DFT results

wurtzite GaN, interstitial Be atom neighboring B replacing Ga, charge 0, C1 but nearly Cs symmetry, local vibrational mode: the 10th highest of 13, in a phonon gap | DFT (r2SCAN) | squared amplitude of the normalized mass-weighted eigenvector on a Ga atom 2.09 Å from the defect Be: 0.02